Computed values

* pristine Si(001)(2×1), band of the bend of SiH bonded to two Cl and Ge (the higher in wavenumber of 2 such; one mode per cell) at the reacting site after the step SiH2Cl2(g) → SiHCl2* + H* (at the two atoms of one dimer (bare Ge and bare Ge)), slab model with a cell area of 2.4 nm²: GGA-PBEsol (remark: not checked against measurements; the product may have lower forms) per-cell infrared absorption intensity for light polarized normal to the surface 0.7 km/mol